| Formula | Case | Theory | d(H–I) for the bond formed by the reaction [Å] | Mayer bond index of the H-I bond that the reaction creates |
|---|---|---|---|---|
| prereaction complex for gas-phase formation of Mo(NH2NH)I3 and HI from MoI4 and N2H4 by protonolysis | triplet | ωB97X-D3(BJ) | 2.93 | 0.03 |
| prereaction complex for gas-phase formation of Ta(OH)4I and HI from Ta(OH)3I2 and H2O by protonolysis | singlet | ωB97X-D3(BJ) | 2.68 | 0.04 |